Relaxed structures from a DFT study of an Al vacancy near the interface of pseudomorphic Al0.5Ga0.5N on GaN(0001)

They can include metastable forms and reference structures, such as a clean host or a free molecule. Learned potentials proposed many of the starting structures, and made any amorphous part.

A periodic cell (Al79Ga240N320, charge -1, net moment 2 μB), relaxed in HSE06:
639
Lattice="12.7344 11.0283 0 -12.7344 11.0283 0 0 0 25.6158" pbc="T T T"
N 0.001 1.839 0.723
N -4.778 4.594 0.681
N -1.591 4.597 0.725
N 1.589 4.594 0.677
N 4.777 4.597 0.72
N -6.37 7.351 0.68
N -3.183 7.354 0.725
N -0.003 7.352 0.679
N 3.185 7.354 0.723
N 6.364 7.351 0.679
N -11.141 10.111 0.723
N -7.962 10.109 0.677
N -4.774 10.111 0.723
N -1.595 10.108 0.68
N 1.593 10.111 0.725
N 4.773 10.108 0.681
N 7.96 10.111 0.725
N 11.14 10.108 0.681
N -9.554 12.866 0.676
N -6.366 12.868 0.72
N -3.186 12.866 0.679
N 0.001 12.868 0.725
N 3.181 12.865 0.682
N 6.368 12.867 0.726
N 9.548 12.865 0.681
N -4.778 15.623 0.678
N -1.591 15.625 0.725
N 1.589 15.622 0.681
N 4.777 15.624 0.726
N -3.182 18.382 0.725
N -0.003 18.379 0.681
N 3.185 18.382 0.725
Ga -3.189 3.674 1.334
Ga 0.005 3.679 1.346
Ga 3.178 3.674 1.331
Ga -4.781 6.431 1.334
Ga -1.587 6.437 1.347
Ga 1.586 6.43 1.332
Ga 4.779 6.436 1.345
Ga -9.546 9.194 1.346
Ga -6.373 9.188 1.332
Ga -3.18 9.194 1.347
Ga -0.006 9.188 1.334
Ga 3.188 9.193 1.347
Ga 6.361 9.187 1.334
Ga 9.555 9.193 1.348
Ga -7.965 11.945 1.331
Ga -1.598 11.945 1.334
Ga 4.77 11.944 1.335
Ga 11.138 11.945 1.334
Ga -11.137 11.951 1.345
Ga -4.772 11.951 1.345
Ga 1.596 11.95 1.348
Ga 7.963 11.95 1.349
Ga -6.364 14.707 1.344
Ga -3.19 14.702 1.333
Ga 0.004 14.707 1.348
Ga 3.178 14.702 1.335
Ga 6.372 14.707 1.349
Ga -4.781 17.458 1.333
Ga -1.588 17.464 1.348
Ga 1.586 17.459 1.334
Ga 4.78 17.465 1.347
Ga -0.005 20.216 1.334
N -3.186 3.675 3.294
N 0.001 3.678 3.3
N 3.181 3.675 3.29
N -4.778 6.433 3.294
N -1.591 6.435 3.301
N 1.589 6.433 3.292
N 4.776 6.435 3.3
N -9.55 9.192 3.3
N -6.37 9.19 3.292
N -3.183 9.192 3.301
N -0.003 9.19 3.294
N 3.185 9.192 3.302
N 6.364 9.189 3.294
N 9.552 9.191 3.303
N -11.141 11.949 3.299
N -7.962 11.947 3.29
N -4.775 11.949 3.299
N -1.595 11.946 3.294
N 1.593 11.948 3.303
N 4.773 11.946 3.295
N 7.96 11.948 3.303
N 11.14 11.947 3.294
N -6.366 14.706 3.299
N -3.186 14.704 3.293
N 0.001 14.705 3.303
N 3.181 14.703 3.295
N 6.368 14.705 3.303
N -4.778 17.461 3.293
N -1.591 17.463 3.303
N 1.589 17.46 3.294
N 4.777 17.462 3.302
N -0.002 20.218 3.294
Ga 0 1.838 3.931
Ga -4.775 4.596 3.935
Ga -1.593 4.595 3.931
Ga 1.593 4.596 3.933
Ga 4.773 4.595 3.93
Ga -6.367 7.354 3.935
Ga -3.185 7.353 3.932
Ga 0 7.353 3.935
Ga 3.182 7.351 3.931
Ga 6.367 7.352 3.935
Ga -11.144 10.11 3.931
Ga -7.958 10.111 3.933
Ga -4.778 10.11 3.931
Ga -1.592 10.11 3.936
Ga 1.59 10.108 3.933
Ga 4.775 10.109 3.936
Ga 7.957 10.108 3.933
Ga 11.143 10.11 3.934
Ga -9.55 12.868 3.933
Ga -6.37 12.866 3.93
Ga -3.185 12.867 3.935
Ga -0.002 12.866 3.932
Ga 3.183 12.867 3.936
Ga 6.365 12.866 3.933
Ga 9.551 12.867 3.935
Ga -4.776 15.624 3.934
Ga -1.594 15.623 3.932
Ga 1.592 15.624 3.936
Ga 4.774 15.623 3.932
Ga -3.186 18.38 3.932
Ga 0 18.381 3.935
Ga 3.182 18.381 3.931
N 0 1.838 5.888
N -4.776 4.596 5.892
N -1.594 4.596 5.887
N 1.592 4.596 5.888
N 4.774 4.595 5.885
N -6.368 7.353 5.89
N -3.185 7.353 5.889
N -0.001 7.353 5.89
N 3.182 7.352 5.887
N 6.366 7.352 5.89
N -11.144 10.11 5.888
N -7.959 10.11 5.887
N -4.777 10.11 5.887
N -1.593 10.11 5.891
N 1.59 10.108 5.89
N 4.774 10.109 5.892
N 7.958 10.109 5.891
N 11.142 10.109 5.89
N -9.551 12.867 5.886
N -6.369 12.866 5.885
N -3.185 12.867 5.89
N -0.002 12.866 5.89
N 3.183 12.866 5.893
N 6.366 12.866 5.891
N 9.55 12.867 5.891
N -4.776 15.624 5.889
N -1.594 15.623 5.89
N 1.591 15.623 5.892
N 4.774 15.623 5.89
N -3.185 18.38 5.89
N -0.001 18.38 5.891
N 3.182 18.379 5.887
Ga -3.183 3.677 6.527
Ga 0 3.678 6.524
Ga 3.184 3.676 6.528
Ga -4.776 6.435 6.527
Ga -1.593 6.434 6.527
Ga 1.592 6.433 6.527
Ga 4.773 6.431 6.528
Ga -9.55 9.191 6.524
Ga -6.368 9.192 6.527
Ga -3.187 9.191 6.528
Ga -0.002 9.19 6.528
Ga 3.182 9.188 6.528
Ga 6.366 9.189 6.528
Ga 9.55 9.19 6.527
Ga -11.14 11.95 6.529
Ga -7.96 11.949 6.528
Ga -4.779 11.948 6.527
Ga -1.594 11.948 6.527
Ga 1.59 11.946 6.527
Ga 4.775 11.946 6.527
Ga 7.958 11.947 6.527
Ga 11.143 11.948 6.525
Ga -6.37 14.704 6.527
Ga -3.186 14.704 6.527
Ga -0.002 14.704 6.527
Ga 3.183 14.704 6.527
Ga 6.366 14.704 6.526
Ga -4.777 17.46 6.528
Ga -1.594 17.461 6.527
Ga 1.592 17.462 6.527
Ga 4.774 17.462 6.526
Ga 0 20.219 6.525
N -3.185 3.677 8.482
N -0.003 3.679 8.477
N 3.183 3.676 8.477
N -4.777 6.433 8.482
N -1.595 6.435 8.484
N 1.591 6.435 8.479
N 4.773 6.434 8.482
N -9.551 9.187 8.477
N -6.368 9.19 8.479
N -3.187 9.191 8.485
N -0.002 9.191 8.482
N 3.182 9.189 8.486
N 6.367 9.19 8.483
N 9.551 9.19 8.486
N -11.14 11.949 8.486
N -7.96 11.948 8.477
N -4.778 11.947 8.481
N -1.594 11.948 8.482
N 1.59 11.946 8.485
N 4.774 11.946 8.483
N 7.958 11.947 8.485
N 11.141 11.947 8.48
N -6.369 14.705 8.478
N -3.185 14.705 8.482
N -0.002 14.704 8.485
N 3.183 14.703 8.483
N 6.366 14.703 8.485
N -4.776 17.462 8.482
N -1.593 17.461 8.485
N 1.591 17.461 8.482
N 4.774 17.46 8.484
N -0.002 20.217 8.48
Ga -0.002 1.843 9.113
Ga -4.775 4.596 9.118
Ga -1.592 4.596 9.121
Ga 1.595 4.595 9.123
Ga 4.772 4.592 9.129
Ga 3.181 7.347 9.127
Ga 6.364 7.35 9.121
Ga -6.368 7.356 9.12
Ga -3.187 7.353 9.122
Ga 0.001 7.352 9.12
Ga -11.141 10.107 9.113
Ga -7.959 10.114 9.123
Ga -4.782 10.112 9.126
Ga -1.594 10.11 9.119
Ga 1.589 10.106 9.122
Ga 4.775 10.107 9.119
Ga 7.957 10.107 9.121
Ga 11.145 10.111 9.118
Ga -9.542 12.873 9.136
Ga -6.373 12.867 9.129
Ga -3.188 12.866 9.121
Ga -0.004 12.865 9.121
Ga 3.183 12.865 9.118
Ga 6.365 12.865 9.12
Ga 9.552 12.868 9.117
Ga -4.78 15.622 9.121
Ga -1.596 15.621 9.121
Ga 1.591 15.623 9.118
Ga 4.773 15.623 9.12
Ga -3.187 18.379 9.121
Ga 0 18.381 9.117
Ga 3.183 18.381 9.121
N -0.008 1.844 11.067
N -4.776 4.594 11.073
N -1.6 4.597 11.079
N 1.585 4.599 11.061
N 4.777 4.594 11.069
N -6.366 7.35 11.072
N 3.179 7.348 11.082
N -3.191 7.353 11.08
N -0.002 7.357 11.073
N 6.369 7.355 11.073
N -11.143 10.101 11.067
N -7.961 10.103 11.061
N -4.784 10.11 11.082
N -1.594 10.113 11.074
N 1.588 10.107 11.08
N 4.777 10.109 11.075
N 7.957 10.108 11.08
N 11.147 10.112 11.076
N -9.541 12.873 11.085
N -6.369 12.87 11.07
N -3.183 12.868 11.072
N -0.003 12.864 11.079
N 3.185 12.866 11.074
N 6.363 12.863 11.079
N 9.551 12.868 11.073
N -4.772 15.627 11.074
N -1.594 15.621 11.079
N 1.593 15.622 11.074
N 4.772 15.618 11.079
N -3.185 18.38 11.08
N 0.002 18.379 11.073
N 3.18 18.373 11.079
Ga -3.186 3.676 11.717
Ga 0.007 3.685 11.704
Ga -4.78 6.432 11.718
Ga -1.592 6.439 11.707
Ga 1.587 6.424 11.729
Ga 4.775 6.422 11.72
Ga -9.541 9.194 11.704
Ga -6.38 9.193 11.729
Ga -3.19 9.196 11.71
Ga -0.007 9.19 11.719
Ga 3.183 9.185 11.71
Ga 6.364 9.186 11.719
Ga 9.554 9.192 11.707
Ga -1.6 11.948 11.719
Ga 1.592 11.946 11.707
Ga 4.772 11.943 11.717
Ga 7.961 11.948 11.705
Ga -11.122 11.96 11.662
Ga -4.787 11.955 11.72
Ga 11.144 11.951 11.716
Ga -6.374 14.702 11.713
Ga -3.191 14.702 11.719
Ga 0 14.704 11.707
Ga 3.18 14.701 11.717
Ga 6.368 14.704 11.706
Ga -4.781 17.459 11.719
Ga -1.591 17.461 11.706
Ga 1.59 17.458 11.717
Ga 4.779 17.461 11.706
Ga 0.004 20.218 11.716
Ga 3.18 3.676 11.792
Ga -7.962 11.947 11.792
N -11.38 11.81 13.572
N -3.217 3.658 13.686
N 0.016 3.714 13.663
N 3.132 3.879 13.654
N -4.8 6.398 13.685
N -1.572 6.462 13.663
N 1.527 6.468 13.69
N 4.827 6.488 13.666
N -6.374 9.118 13.69
N -9.511 9.185 13.663
N -3.153 9.21 13.664
N -0.04 9.193 13.686
N 3.213 9.215 13.663
N 6.345 9.186 13.687
N 9.584 9.21 13.663
N -7.812 11.803 13.654
N -1.612 11.938 13.686
N 4.744 11.93 13.685
N 11.092 11.932 13.686
N -4.707 11.969 13.666
N 1.625 11.967 13.662
N 7.985 11.967 13.661
N -6.331 14.728 13.664
N -3.21 14.692 13.687
N 0.032 14.722 13.662
N 3.153 14.682 13.685
N 6.397 14.716 13.662
N -4.799 17.45 13.687
N 1.562 17.436 13.686
N -1.562 17.474 13.661
N 4.808 17.462 13.662
N -0.037 20.179 13.686
Ga -0.041 1.889 14.297
Al -4.776 4.587 14.267
Ga -1.596 4.612 14.278
Al 1.599 4.624 14.259
Ga 4.75 4.586 14.261
Al -6.36 7.328 14.269
Ga 3.185 7.345 14.268
Ga -3.19 7.359 14.278
Al -0.017 7.375 14.268
Al 6.372 7.362 14.266
Ga -11.12 10.048 14.297
Al -7.933 10.103 14.259
Ga -4.785 10.118 14.269
Al -1.601 10.119 14.266
Ga 1.593 10.111 14.277
Al 4.774 10.107 14.265
Ga 7.965 10.114 14.278
Al 11.145 10.11 14.264
Ga -6.392 12.853 14.261
Al -3.178 12.87 14.266
Ga 0.006 12.868 14.279
Al 3.182 12.863 14.266
Ga 6.366 12.865 14.279
Al 9.538 12.869 14.266
Al -4.785 15.621 14.263
Ga -1.592 15.622 14.279
Al 1.591 15.618 14.266
Ga 4.777 15.616 14.28
Ga -3.18 18.381 14.278
Al -0.003 18.365 14.265
Ga 3.194 18.368 14.279
N 0.014 1.861 16.245
N -4.81 4.571 16.165
N -1.57 4.616 16.242
N 1.541 4.597 16.171
N 4.814 4.626 16.24
N -6.398 7.318 16.169
N -0.045 7.346 16.169
N 6.343 7.343 16.166
N -3.16 7.37 16.241
N 3.211 7.373 16.237
N -11.116 10.111 16.245
N -7.985 10.066 16.171
N -4.748 10.125 16.238
N -1.628 10.097 16.165
N 1.619 10.128 16.239
N 4.744 10.092 16.164
N 7.991 10.129 16.24
N 11.111 10.091 16.164
N 3.151 12.846 16.164
N 9.512 12.849 16.164
N -6.324 12.888 16.241
N -3.208 12.852 16.167
N 0.032 12.884 16.24
N 6.394 12.881 16.24
N -4.804 15.609 16.165
N -1.561 15.64 16.24
N 1.56 15.601 16.164
N 4.803 15.634 16.241
N -3.151 18.399 16.239
N -0.032 18.354 16.164
N 3.213 18.389 16.241
N -9.59 12.845 16.433
Ga -3.194 3.672 16.807
Al 0.004 3.691 16.806
Ga 3.174 3.722 16.77
Ga -4.784 6.423 16.808
Al -1.592 6.442 16.803
Ga 1.576 6.442 16.801
Al 4.784 6.442 16.792
Al -9.537 9.187 16.806
Ga -6.37 9.174 16.802
Al -3.183 9.197 16.798
Ga -0.014 9.193 16.806
Al 3.188 9.193 16.797
Ga 6.36 9.188 16.805
Al 9.556 9.193 16.8
Al -11.19 11.921 16.813
Ga -7.925 11.918 16.77
Ga -1.6 11.946 16.806
Ga 4.765 11.941 16.806
Ga 11.12 11.941 16.808
Al -4.767 11.953 16.792
Al 1.597 11.95 16.802
Al 7.961 11.951 16.803
Al -6.365 14.708 16.792
Ga -3.194 14.701 16.804
Al 0.005 14.706 16.802
Ga 3.174 14.696 16.807
Al 6.372 14.705 16.803
Ga -4.784 17.457 16.803
Al -1.588 17.461 16.802
Ga 1.584 17.452 16.806
Al 4.781 17.458 16.804
Ga -0.016 20.201 16.807
N 0.029 3.697 18.702
N -1.56 6.455 18.7
N 4.81 6.46 18.694
N -9.518 9.205 18.702
N -3.149 9.21 18.697
N 3.217 9.213 18.696
N 9.584 9.21 18.697
N -11.125 11.958 18.707
N -4.737 11.966 18.695
N 1.626 11.968 18.698
N 7.991 11.968 18.699
N -6.332 14.726 18.695
N 0.034 14.724 18.698
N 6.401 14.723 18.699
N -1.558 17.48 18.698
N 4.809 17.478 18.7
N -3.217 3.657 18.769
N 3.15 3.669 18.761
N -4.806 6.412 18.77
N 1.557 6.423 18.767
N -6.396 9.166 18.767
N -0.033 9.177 18.768
N 6.336 9.176 18.767
N -7.983 11.922 18.761
N -1.622 11.931 18.768
N 4.743 11.93 18.767
N 11.106 11.928 18.768
N -3.214 14.688 18.767
N 3.151 14.685 18.768
N -4.806 17.446 18.767
N 1.559 17.441 18.768
N -0.035 20.196 18.768
Ga 0 1.847 19.339
Al -4.782 4.591 19.335
Ga -1.586 4.603 19.335
Al 1.586 4.597 19.328
Ga 4.784 4.603 19.323
Al -6.372 7.347 19.334
Ga -3.177 7.359 19.334
Al -0.007 7.353 19.333
Ga 3.192 7.359 19.329
Al 6.361 7.351 19.33
Ga -11.135 10.105 19.339
Al -7.962 10.104 19.328
Ga -4.768 10.115 19.33
Al -1.599 10.108 19.333
Ga 1.6 10.115 19.333
Al 4.769 10.107 19.333
Ga 7.967 10.114 19.334
Al 11.135 10.105 19.335
Al -9.554 12.866 19.308
Ga -6.358 12.872 19.323
Al -3.19 12.864 19.331
Ga 0.008 12.871 19.334
Al 3.177 12.863 19.334
Ga 6.374 12.871 19.335
Al 9.542 12.864 19.336
Al -4.782 15.621 19.33
Ga -1.585 15.627 19.334
Al 1.585 15.619 19.335
Ga 4.783 15.626 19.336
Ga -3.176 18.385 19.333
Al -0.007 18.374 19.335
Ga 3.192 18.382 19.336
N -4.811 4.574 21.229
N 1.555 4.577 21.224
N -6.403 7.33 21.228
N -0.037 7.334 21.227
N 6.332 7.334 21.225
N -7.994 10.087 21.224
N -1.628 10.09 21.227
N 4.74 10.09 21.227
N 11.107 10.089 21.228
N -9.587 12.846 21.212
N -3.218 12.847 21.226
N 3.148 12.846 21.228
N 9.515 12.846 21.229
N -4.81 15.605 21.225
N 1.557 15.603 21.228
N -0.035 18.359 21.228
N 0.027 1.857 21.299
N -1.564 4.614 21.298
N 4.806 4.615 21.291
N -3.155 7.371 21.297
N 3.213 7.372 21.295
N -11.113 10.124 21.299
N -4.745 10.127 21.295
N 1.622 10.128 21.297
N 7.989 10.127 21.297
N -6.337 12.885 21.291
N 0.031 12.884 21.297
N 6.397 12.884 21.298
N -1.561 15.641 21.297
N 4.805 15.64 21.298
N -3.153 18.399 21.297
N 3.213 18.396 21.298
Ga -3.194 3.671 21.865
Al 0.005 3.682 21.863
Ga 3.174 3.67 21.852
Ga -4.786 6.428 21.864
Al -1.588 6.438 21.865
Ga 1.582 6.429 21.86
Al 4.78 6.436 21.86
Al -9.544 9.192 21.864
Ga -6.377 9.185 21.86
Al -3.18 9.195 21.864
Ga -0.011 9.186 21.863
Al 3.188 9.194 21.864
Ga 6.357 9.185 21.862
Al 9.555 9.193 21.865
Ga -7.97 11.943 21.853
Ga -1.603 11.943 21.862
Ga 4.765 11.941 21.864
Ga 11.131 11.941 21.865
Al -11.136 11.952 21.858
Al -4.772 11.951 21.861
Al 1.596 11.95 21.865
Al 7.963 11.95 21.866
Al -6.363 14.708 21.858
Ga -3.195 14.699 21.861
Al 0.004 14.707 21.866
Ga 3.173 14.698 21.865
Al 6.372 14.707 21.867
Ga -4.786 17.456 21.861
Al -1.587 17.464 21.865
Ga 1.581 17.455 21.864
Al 4.781 17.464 21.866
Ga -0.011 20.212 21.865
N -3.218 3.657 23.824
N 0.034 3.697 23.759
N 3.149 3.657 23.816
N -4.81 6.414 23.823
N 1.557 6.415 23.82
N -1.557 6.454 23.761
N 4.81 6.455 23.757
N -9.516 9.21 23.759
N -6.401 9.171 23.821
N -3.149 9.211 23.76
N -0.034 9.172 23.822
N 3.218 9.212 23.76
N 6.333 9.171 23.822
N 9.585 9.211 23.761
N -7.994 11.928 23.816
N -1.626 11.928 23.822
N 4.741 11.928 23.824
N 11.108 11.928 23.823
N -11.107 11.968 23.756
N -4.741 11.968 23.758
N 1.627 11.968 23.761
N 7.994 11.968 23.762
N -6.332 14.725 23.756
N -3.218 14.685 23.821
N 0.035 14.725 23.761
N 3.149 14.685 23.824
N 6.402 14.725 23.762
N -4.81 17.443 23.821
N 1.557 17.442 23.824
N -1.557 17.482 23.761
N 4.81 17.481 23.761
N -0.035 20.199 23.823
Ga 0.006 1.842 24.386
Al -4.779 4.594 24.398
Ga -1.587 4.599 24.388
Al 1.589 4.594 24.393
Ga 4.78 4.598 24.383
Al -6.371 7.351 24.397
Ga -3.179 7.356 24.388
Al -0.004 7.351 24.396
Ga 3.189 7.356 24.386
Al 6.363 7.35 24.395
Ga -11.137 10.114 24.386
Al -7.963 10.109 24.393
Ga -4.771 10.113 24.386
Al -1.596 10.108 24.397
Ga 1.597 10.113 24.389
Al 4.771 10.107 24.397
Ga 7.964 10.112 24.389
Al 11.138 10.107 24.398
Al -9.554 12.865 24.392
Ga -6.363 12.87 24.383
Al -3.188 12.865 24.395
Ga 0.004 12.87 24.389
Al 3.179 12.864 24.398
Ga 6.372 12.869 24.39
Al 9.547 12.865 24.398
Al -4.78 15.622 24.395
Ga -1.587 15.627 24.389
Al 1.587 15.621 24.398
Ga 4.78 15.627 24.39
Ga -3.179 18.384 24.388
Al -0.004 18.378 24.398
Ga 3.189 18.384 24.389
